Computed values

aqueous reaction H2O + H10OSi5 (SMILES O[SiH]1[SiH2][SiH2][SiH2][SiH2]1) → SiH(OH)2(SiH2SiH2SiH2SiH3), undissociated molecules at 1 mol/L in pure water, no explicit solvent / ωB97M-V/C-PCM//B3LYP-D4 (remark: checked against only a few measurements) / Gibbs energy of reaction at 25 °C: -92.0 kJ/mol
process CH3C(O)OOH + SiH2F(SiH3) → CH3COOH + SiH2F(OSiH3) in the aqueous phase, undissociated molecules at 1 mol/L in pure water, no explicit solvent / ωB97M-V/C-PCM//B3LYP-D4 (remark: checked against only a few measurements) / Gibbs energy of reaction at 25 °C: -539.6 kJ/mol
solution reaction HCl + Sn(OH)3(OIn(OH)2(H2O)) → InCl(OH)2(H2O) + Sn(OH)4 (solvent: water), undissociated molecules at 1 mol/L in pure water, no explicit solvent / ωB97M-V/SMD//B3LYP-D4 (remark: checked against only a few measurements) / Gibbs energy of reaction at 25 °C: -90.9 kJ/mol / electronic energy of reaction: -72.3 kJ/mol
solution reaction H2O2 + Sn(OH)3(OSi(OH)3) → Sn(OH)3(OOH) + Si(OH)4 (solvent: water), undissociated molecules at 1 mol/L in pure water, no explicit solvent / DLPNO-CCSD(T)/CBS//B3LYP-D4 plus ωB97M-V/SMD solvation (remark: checked against only a few measurements) / Gibbs energy of reaction at 25 °C: 15.1 kJ/mol
aqueous reaction CH3COOH + Ga(OH)2(OGa(OH)2(H2O))(H2O) → Ga(OH)2(OC(O)(CH3))(H2O) + Ga(OH)3(H2O), undissociated molecules at 1 mol/L in pure water, no explicit solvent / ωB97M-V/SMD//B3LYP-D4 (remark: checked against only a few measurements) / Gibbs energy of reaction at 25 °C: 22.5 kJ/mol / electronic energy of reaction: 28.3 kJ/mol
process H2O + SiH2(OH)(SiH2PH2) → SiH2(OH)2 + SiH3(PH2) in the aqueous phase, undissociated molecules at 1 mol/L in pure water, no explicit solvent / LC-ωPBE-D3(BJ)/SMD//B3LYP-D4 (remark: checked against only a few measurements) / Gibbs energy of reaction at 25 °C: -100.6 kJ/mol
reaction H2O2 + In(OH)2(OGa(OH)2(H2O))(H2O) → In(OH)2(OOH)(H2O) + Ga(OH)3(H2O) in water, undissociated molecules at 1 mol/L in pure water, no explicit solvent / PBE0-D3(BJ)/SMD//B3LYP-D4 (remark: checked against only a few measurements) / Gibbs energy of reaction at 25 °C: 49.6 kJ/mol
the aqueous reaction H2O2 + Al(OH)2(NHAl(OH)2(H2O))(H2O) → Al(OH)2(OOH)(H2O) + Al(OH)2(NH2)(H2O), undissociated molecules at 1 mol/L in pure water, no explicit solvent / PBE0-D3(BJ)/SMD//B3LYP-D4 (remark: checked against only a few measurements) / Gibbs energy of reaction at 25 °C: -11.0 kJ/mol